Computed values

We ran hybrid DFT (HSE06) on N_O defect near the interface between amorphous HfO2 and the amorphous InGaZn4O7 beneath it (a-InGaZn4O7 side, 0.2 Å from interface 2, local coordination 2 Hf + 1 Zn) (remark: one site in one model) and found that its total spin magnetization in charge state +4 is 1 μB, its nearest-neighbor distance of the N atom, to O, charge state +4 is 1.313 angstrom, its IAO-based partial atomic charge on N at total charge +4 is 0.08 e and its largest local magnetic moment by Hirshfeld analysis, on N, charge state +4 is 0.49 μB.

We ran hybrid DFT (HSE06) on interstitial H near the interface of SiO2 on relaxed Si0.25Ge0.75(001) (8.6 Å into the Si0.25Ge0.75 from interface 1, bonded to 1 Ge + 1 Si at charge +1, bonded to 1 Si at charge -1) (remark: one site in one model; this method missed its lab check) and found that its effective U for charge state 0 is -0.56 eV.

When *RuH2(PF3)2 → *RuH(PF3)2 + *H on the Al/Ru-terminated RuAl(110) facet is calculated with rev-vdW-DF2, the TS Ru···H distance (bond cleavage) is 2.10 angstrom, the imaginary frequency of the transition state (magnitude, rigid slab) is 180 cm^-1, the q_ads(TS), net Bader charge is -1.10 e and the ZPE correction to Ea,fwd is -0.06 eV.

When the etch step (*CH2)2(*O)SiF + H(g) → (*CH2)2SiF• + *OH (H• breaking the Si-O back bond, from the O side; CH2 in place of two of the site's O neighbours) on low-cristobalite SiO2(101) carrying 4.9 single silanol (≡Si–OH) sites per nm² (in-plane cell area of 1.63 nm²) is calculated with r2SCAN+rVV10, the product O-H bond length (new bond) is 0.97 angstrom.

We ran r2SCAN ΔSCF on the Se–Ti complex (Se_S–Ti_Mo) in 2H-molybdenum disulfide [P6_3/mmc] (2H polytype, at the measured lattice, charge -2, atom: Mo with 5 S at 2.39 to 2.40 Å and 1 Se at 2.52 Å, 2.5 Å from the defect) (remark: such values missed their lab check, which had only other elements) and found that its ΔBE(Mo 3d) vs. defect-free bulk is -1.05 eV, its initial-state Mo 3d binding-energy shift with respect to the pristine crystal is -1.02 eV and its final-state term of the Mo 3d CLS (referenced to the defect-free bulk) is -0.03 eV.

We ran HSE06 on r2SCAN+rVV10 geometries on AlN in the flat-layer P6_3/mmc-type hexagonal structure (planarity imposed), cation sites 6.25% occupied by Hf and 2.08% vacant for charge neutrality (Al44Hf3N48 SQS supercell, one configuration, coherent with wurtzite (0001) at -3% biaxial strain) (remark: this method missed its lab check) and found that its computed E_gap (counting any defect levels) is 4.0 eV.

We ran rev-vdW-DF2 on the reaction AlClF* → AlCl* + F* on Al-terminated D023-ZrAl3(110) and found that its TS Al···F distance (bond cleavage) is 3.36 angstrom, its imaginary frequency of the transition state (magnitude, rigid slab) is 67 cm^-1, its q_ads(TS), net Bader charge is -1.13 e and its ZPE correction to Ea,fwd is -0.02 eV.

We ran G0W0@ωB97X-D3(BJ)//ωB97X-D3(BJ) on gaseous ZnCl2 (name: zinc dichloride) (remark: not checked against measurements) and found that its binding energy of occupied level 2, counted from the highest, with levels of like energy grouped is 12.3 eV, its binding energy of occupied level 3, counted from the highest, with levels of like energy grouped is 13.1 eV, its binding energy of occupied level 4, counted from the highest, with levels of like energy grouped is 14.0 eV, its binding energy of occupied level 5, counted from the highest, with levels of like energy grouped is 18.8 eV, its binding energy of occupied level 6, counted from the highest, with levels of like energy grouped is 19.0 eV and its binding energy of occupied level 7, counted from the highest, with levels of like energy grouped is 24.8 eV.

We ran r2SCAN+rVV10 on hexafluorobutadiene adsorbed on hydroxylated monoclinic HfO2(001), with 7.6 bridging OH per nm² (not dissociated, surface concentration 0.95E14 cm-2) (remark: not checked against measurements; at best metastable, as a reacted form is lower in r2SCAN+rVV10) and found that its binding energy to the surface (negative if bound) is -0.79 eV.

We ran DFT (r2SCAN) on the Ti–H complex (Ti_Mg–H_i) in magnesium oxide (MgO) [Fm-3m] (net charge +1 e) and found that its average net Bader charge of 3 oxygen atoms at a distance of 1.9 Å from the defect centre is -1.53 e, its average net Bader charge of 3 magnesium atoms at a distance of 2.3 Å from the defect centre is 1.67 e, its average net Bader charge of 3 oxygen atoms at a distance of 2.6 Å from the defect centre is -1.57 e, its O Bader charge (one atom, 2.8 Å from the defect center) is -1.63 e and its average net Bader charge of 4 magnesium atoms at a distance of 3.2 Å from the defect centre is 1.67 e.

We ran DFT (PBEsol) on the W adatom on pseudomorphic 2 ML Mo/Ta(110) (remark: not checked against measurements; the added element's arrangement is assumed) and found that its ΔE_hop, easy direction is 0.842 eV.

When a Zn atom (bonded to 5 O; 3.71 Å from the defect) at an O vacancy holding one H (charge -1; as H on metal; the missing O was bonded to 4 In; nearest metals In at 1.9 Å, In at 2.0 Å, In at 2.3 Å, In at 2.9 Å and Zn at 3.7 Å) in amorphous In-Zn oxide (In:Zn = 5:1) is calculated with DFT (r2SCAN) (remark: not checked against measurements; a learned potential made the glass; it may ionize in a larger cell; metals trap two of the electrons, and in HSE06 such forms are almost never as stable as charge +1; without the cell's charged background, about 0.2 eV higher per unit of positive charge; with the core hole its sign may differ), the initial-state ΔBE(Zn 1s) vs. the Zn mean in the defect-free film is 0.05 eV and the initial-state ΔBE(Zn 1s) vs. the same atom without the defect is -0.10 eV.